Simulation summary

1. As1 I5 Sr4 (C2/m): r²SCAN+rVV10 shifted to the HSE06 gap theoretical blueshift of the absorption onset from the bandgap 0.05 eV, direct absorption onset at α = 10 μm⁻¹ 3.32 eV, coefficient of direct absorption for 589 nm light 0.00 per μm, photovoltaic efficiency limit of a 0.5 μm film from direct optical transitions 9.0 %
2. La1 Li1 Sr2 Te4 (P2/m): r²SCAN+rVV10 shifted to the HSE06 gap theoretical blueshift of the absorption onset from the bandgap 0.96 eV, direct absorption onset at α = 10 μm⁻¹ 2.82 eV, coefficient of direct absorption for 589 nm light 0.073 per μm, photovoltaic efficiency limit of a 0.5 μm film from direct optical transitions 8.2 %
3. Cs2 Hf1 Sc2 Se6 (C2/m): r²SCAN+rVV10 shifted to the HSE06 gap theoretical blueshift of the absorption onset from the bandgap 0.79 eV, direct absorption onset at α = 10 μm⁻¹ 2.87 eV, coefficient of direct absorption for 589 nm light 0.00 per μm, photovoltaic efficiency limit of a 0.5 μm film from direct optical transitions 4.8 %
4. Ba1 Cl8 Nb1 Tl2 (P2/m): r²SCAN+rVV10 shifted to the HSE06 gap theoretical blueshift of the absorption onset from the bandgap 1.28 eV, direct absorption onset at α = 10 μm⁻¹ 3.31 eV, coefficient of direct absorption for 589 nm light 0.25 per μm, photovoltaic efficiency limit of a 0.5 μm film from direct optical transitions 4.2 %
5. ordered In0.5Al0.5P (I-42d): r²SCAN shifted to the HSE06 gap theoretical blueshift of the absorption onset from the bandgap 0.39 eV, direct absorption onset at α = 10 μm⁻¹ 3.38 eV, coefficient of direct absorption for 589 nm light 0.00 per μm, photovoltaic efficiency limit of a 0.5 μm film from direct optical transitions 6.6 %
6. Ge1 Mn2 Na2 S6 (C2/m): r²SCAN shifted to the HSE06 gap theoretical blueshift of the absorption onset from the bandgap 0.02 eV, direct absorption onset at α = 10 μm⁻¹ 1.95 eV, coefficient of direct absorption for 589 nm light 9.5 per μm, photovoltaic efficiency limit of a 0.5 μm film from direct optical transitions 26.0 %
7. Ag3 Cs1 P2 Rb2 (R-3m): r²SCAN+rVV10 shifted to the HSE06 gap theoretical blueshift of the absorption onset from the bandgap 0.03 eV, direct absorption onset at α = 10 μm⁻¹ 2.45 eV, coefficient of direct absorption for 589 nm light 3.0 per μm, photovoltaic efficiency limit of a 0.5 μm film from direct optical transitions 23.2 %
8. O1 Se1 Zr1 (P4/nmm): r²SCAN shifted to the HSE06 gap theoretical blueshift of the absorption onset from the bandgap 0.50 eV, direct absorption onset at α = 10 μm⁻¹ 2.45 eV, coefficient of direct absorption for 589 nm light 4.2 per μm, photovoltaic efficiency limit of a 0.5 μm film from direct optical transitions 20.3 %
9. Br2 Pt1 S6 (P-1): r²SCAN+rVV10 shifted to the HSE06 gap theoretical blueshift of the absorption onset from the bandgap 0.32 eV, direct absorption onset at α = 10 μm⁻¹ 3.18 eV, coefficient of direct absorption for 589 nm light 0.00 per μm, photovoltaic efficiency limit of a 0.5 μm film from direct optical transitions 8.2 %
10. Co1 Na4 O8 Tl3 (R-3m): r²SCAN shifted to the HSE06 gap theoretical blueshift of the absorption onset from the bandgap 0.35 eV, direct absorption onset at α = 10 μm⁻¹ 3.72 eV, coefficient of direct absorption for 589 nm light 0.00 per μm, photovoltaic efficiency limit of a 0.5 μm film from direct optical transitions 9.1 %
11. Al2 Bi1 Te4 (P4/nnc): r²SCAN shifted to the HSE06 gap + spin-orbit coupling theoretical blueshift of the absorption onset from the bandgap 0.18 eV, direct absorption onset at α = 10 μm⁻¹ 1.72 eV, coefficient of direct absorption for 589 nm light 17 per μm, photovoltaic efficiency limit of a 0.5 μm film from direct optical transitions 26.4 %
12. CdGa2I6 (R3): r²SCAN+rVV10 shifted to the HSE06 gap theoretical blueshift of the absorption onset from the bandgap 0.57 eV, direct absorption onset at α = 10 μm⁻¹ 3.11 eV, coefficient of direct absorption for 589 nm light 0.00 per μm, photovoltaic efficiency limit of a 0.5 μm film from direct optical transitions 2.8 %